## Sr$_{3}$Al$_{2}$SnGe (Imm2, #44)
DFT-PBEsol results
ΔH$_{f}$: -0.5 eV/atom

## Sn$_{4}$Pb$_{2}$STe$_{5}$ (P3m1, #156), uniaxially strained by +3% along [11$\bar{2}$0], zero transverse strain
DFT-PBEsol results
energy relative to the unstrained structure: 5.853 meV/atom
uniaxial normal stress (compression negative): 2.058 GPa

## Ag2Ge4O9 (Pca21)
HISS results
theoretical energy band gap: 3.1 eV

## NbMoSi$_{2}$C$_{4}$ (P3m1, #156), ordered, space group P3m1, 10% unlike pairs
PET-OMat-S (machine-learned potential) results
ΔH$_{f}$: 0.1 eV/atom

## Mn$_{2}$Ir (Fd$\bar{3}$m, #227)
DFT (LDA) results
density of electronic states g(E) within roughly 0.2 eV on either side of the Fermi level: 1.427 states/eV per atom
spin polarization near E$_{F}$: 38.98 %
maximum local spin moment: 0.719 μB

## In2TiF6 (C2/m)
DFT-r2SCAN results
volume per atom: 18 Å³ per atom

## Si$_{5}$Te$_{6}$ (C2/m, #12)
DFT-r2SCAN results
ΔH$_{f}$: 0.2 eV/atom

## FrKNaSb (P$\bar{3}$m1, #164)
LAK results
average electron effective mass: 0.14 m_e

## Ga$_{2}$TeSe (Ima2, #46), -1.5% (001) biaxial strain
DFT-PBEsol results
volume per atom: 24 Å³ per atom

## Pb$_{2}$Hg$_{2}$SeTe$_{3}$ (P$\bar{4}$m2, #115)
DFT-PBEsol results
volume per atom: 38 Å³ per atom

## AsP$_{3}$ (R3m, #160), -0.75% (0001) biaxial strain
DFT (LDA) results
theoretical energy band gap: 0.0 eV

## Ca$_{2}$Ni$_{2}$O$_{5}$ (P4/mmm, #123), +1.2% (110) biaxial strain
AM05 results
density of electronic states g(E) within roughly 0.2 eV on either side of the Fermi level: 0.707 states/eV per atom

## VW$_{2}$Si$_{6}$ (Immm, #71), under 16 GPa
DFT-PBEsol results
volume per atom: 12 Å³ per atom

## Fe$_{6}$GaGe (P4/mmm, #123), -1.5% (001) biaxial strain
DFT-PBEsol results
energy relative to the unstrained structure: 3.850 meV/atom
average of the two in-plane principal stresses (tension taken as positive): -3.634 GPa

## MnRu2PtNi4 (P4/mmm), on the lattice of MnCo2PtNi4
DFT-PBEsol results
speed of sound (shear waves, polycrystal): 3.352 km s⁻¹
Debye temperature derived from elastic moduli: 498.5 K

## Zn$_{2}$BiI (P4/mmm, #123)
DFT (LDA) results
density of electronic states g(E) within roughly 0.2 eV on either side of the Fermi level: 0.329 states/eV per atom
mean Fermi velocity ⟨v$_{F}$⟩: 8.876 10⁵ m/s

## Ta$_{2}$VFe$_{3}$ (R$\bar{3}$m, #166)
DFT-r2SCAN results
remark: doubtful
density of electronic states g(E) within roughly 0.2 eV on either side of the Fermi level: 0.731 states/eV per atom
spin polarization near E$_{F}$: 19.62 %
arithmetic mean of the Voigt and Reuss shear moduli: 103.2 GPa
polycrystalline Young's modulus (Hill): 261.6 GPa
elastic stiffness coefficient c$_{11}$: 338.0 GPa
elastic stiffness coefficient c$_{12}$: 118.0 GPa

## NaMgYI$_{6}$ (P312, #149), same cell size and shape as NaMgBiI$_{6}$
AM05 results
average electron effective mass: 0.77 m_e

## Cu$_{2}$ZnGeSTe$_{3}$ (Cm, #8), -2.4% (001) biaxial strain
DFT-r2SCAN results
longest center-to-vertex distance in the Cu coordination polyhedron: 2.564 Å
perpendicular strain ε$_{⊥}$ along the (001) normal: 2.782 %

## Sc$_{2}$RuPt (Fm$\bar{3}$m, #225)
DFT-r2SCAN results
ρ$_{calc}$: 9.495 g/cm^3
nearest-neighbor distance averaged over all atoms: 2.799 Å
cell length a: 6.464 Å
average distance from the Pt site to its 8 nearest neighbors: 2.799 Å

## Mg$_{2}$Sn$_{4}$Se$_{5}$Te (P3m1, #156)
PET-OMAD-S (machine-learned potential) results
remark: without LO-TO splitting
highest-frequency Γ mode without LO–TO splitting: 241 1/cm

## VPd$_{3}$ (Fmmm, #69), -1% (001) biaxial strain
DFT-PBEsol results
cell length a: 5.338 Å
cell parameter along the b axis: 5.345 Å
unit cell dimension c: 7.811 Å
ρ$_{calc}$: 11.03 g/cm^3
nearest-neighbor distance averaged over all atoms: 2.669 Å
minimum first-shell distance around V: 2.669 Å

## Ge5Te6 (R-3m), +2% biaxial strain in the (0001) plane, other dimensions held
optB88-vdW results
density of electronic states g(E) within roughly 0.4 eV on either side of the Fermi level: 0.532 states/eV per atom

## PbSi$_{4}$O$_{9}$ (P$\bar{6}$c2, #188)
DFT-PBEsol results
volume per atom: 12 Å³ per atom

## ferrous pyrophosphate (C2/m, #12)
DFT-r2SCAN results
maximum local spin moment: 3.692 μB

## MnFePt3Ni3 (C2/m)
DFT-HSE06 results
net magnetization: 1.5 μB/atom

## Ti$_{4}$Pt$_{2}$In$_{5}$ (P2/m, #10), same cell size and shape as Hf$_{4}$Pt$_{2}$In$_{5}$
DFT-r2SCAN results
density of electronic states g(E) within roughly 0.4 eV on either side of the Fermi level: 0.772 states/eV per atom

## Rh$_{2}$Ni$_{4}$In$_{7}$Sn (Pm, #6)
PET-OMat-S (machine-learned potential) results
lowest ω$_{opt}$(Γ) (< 0 if imaginary): 53.90 1/cm

## TaNb$_{4}$Mo$_{5}$ (P4/mmm, #123)
PET-OMat-S (machine-learned potential) results
remark: without LO-TO splitting
highest-frequency Γ mode without LO–TO splitting: 247 1/cm

## BiVO3 (R3c)
WC results
net magnetization: 0.4 μB/atom

## C$_{10}$H$_{4}$N$_{2}$S$_{2}$ (P$\bar{1}$, #2)
rVV10 results
remark: doubtful
average electron effective mass: 2.06 m_e

## V$_{3}$As$_{2}$ (P4/m, #83)
PBEsol+DMFT results
maximum PM-phase persistent d-shell moment: 1.885 μB
largest instantaneous d-shell moment m$_{inst}$: 2.515 μB